Simulation summary

amorphous SiO2 with 4.1 OH per 100 Å² of surface, reaction O-H* + Mo(C6H6)2 → O-Mo(C6H6)(C6H6·H)*, surface cell area 1.45 nm² by rev-vdW-DF2//r2SCAN+rVV10 (remark: r2SCAN+rVV10 missed its lab check on barriers; a lower path may exist; one patch of a glass that a learned potential made; the slab has a lower form) -> activation barrier from the adsorbed state 0.95 eV
α-Al2O3, Bi on Al's site, charge -2, atom: Al with 6 O at 1.89 to 2.18 Å, 2.8 Å from the defect by r2SCAN ΔSCF (remark: such values missed their lab check, which had only other elements) -> Al 2p initial-state CLS vs. defect-free bulk -0.46 eV
diamond cubic Si (Fd-3m), Au on Si's site next to C on Si's site, charge 0, spin 1/2, about Cs symmetry, nucleus: Si with 3 Si at 2.35 Å and 1 Au at 2.52 Å, with the most spin by HSE06 hybrid DFT (remark: the isotropic part lacks core polarization) -> Fermi-contact hyperfine coupling a for silicon-29 -181 MHz, ²⁹Si anisotropic HFCC A_aniso (A∥ = A_iso + 2A_aniso) -33.5 MHz
Ca/Mo co-doped tetragonal HfO2 (P42/nmc) with 6.25% Ca and 6.25% Mo on the cation sites, fully relaxed, single Hf28Ca2Mo2O64 SQS by r2SCAN meta-GGA (remark: the same calculation in r2SCAN+rVV10 missed its lab check; the tetragonal cell is distorted, and is tetragonal only on average) -> energy relative to the polar orthorhombic Pca2_1 phase 5.3 meV per formula unit
bare W(110) slab, reaction Zr(NMe2)4 → C8H23N4Zr* + H* (by C-H scission; Zr(NMe2)4 = tetrakis(dimethylamido)zirconium) at a full inhibitor layer of acetic acid (bound by AcOH → C2H3O2* + ½ H2; 7.4 per nm²), in-plane cell area 1.48 nm², pressure of the gas 10 Pa by transition-state theory on rev-vdW-DF2//r2SCAN+rVV10 (remark: not checked against measurements; assumes that the H is carried off; the inhibitors move aside, over an unknown barrier; with estimated vibrations) -> log10 of net reaction events per site per second at 150 °C, disregarding competing reactions -34.2, log10 of net reaction events per site per second at 250 °C, disregarding competing reactions -29.0, log10 of net reaction events per site per second at 350 °C, disregarding competing reactions -25.5
bare Ru(0001) slab, reaction HfCp(NMe2)3 → C11H22HfN3* + H* (by C-H scission; HfCp(NMe2)3 = (cyclopentadienyl)tris(dimethylamido)hafnium) at a full inhibitor layer of trimethylamine (bound by NMe3 → C3H8N* + ½ H2; 3.2 per nm²), less one molecule per cell,, surface cell area 1.57 nm² by optB88-vdW//r2SCAN+rVV10 (remark: not checked against measurements) -> transition-state energy referenced to the reactants at infinite separation -0.52 eV, activation barrier from the adsorbed state 0.67 eV, shift of the transition-state energy by the inhibitor, inhibited less uninhibited surface, each at its best site 1.66 eV, reaction energy to the adsorbed products, relative to the separated reactants -1.10 eV
amorphous MoO3 with 4.1 OH/nm² (model of the native oxide on Mo), inhibitor layer of trimethoxy(propyl)silane (bound by Si(nPr)(OMe)3 → SiC5H13O2* + CH3O*), surface cell area 1.46 nm² by optB88-vdW//r2SCAN+rVV10 (remark: r2SCAN+rVV10 missed its lab check on layers' densities and losses; not fully relaxed; one patch of a glass that a learned potential made; the reference surface relaxed to a lower form) -> saturation coverage, until sites run out or further molecules gain over 0.5 eV less than the first 1.4 molecules per nm²
sinoite (Si2N2O), oxygen divacancy (v(O)–v(O)), charge -1, spin 1/2, about Cs symmetry, nucleus: Si with 1 O at 1.64 Å and 3 N at 1.72 to 1.74 Å, 3.07 Å from the atom with the most spin, mean of 2 alike by DD-PBE0 on HSE06 geometries -> spin-up minus spin-down electron count in the atom's Voronoi cell 0.002 electrons